[PBEsol] Ta2NbC3 (No. 63): electronic density of states near the Fermi level (within about 0.4 eV) = 0.316 states/eV per atom
[r2SCAN+D3(BJ)-ATM] TiHf2TaSe8 (No. 10), Bi replacing Hf (Bi_Hf) (site 1 of 2), substitution level 1/4: electronic density of states near the Fermi level (within about 0.4 eV) = 0.445 states/eV per atom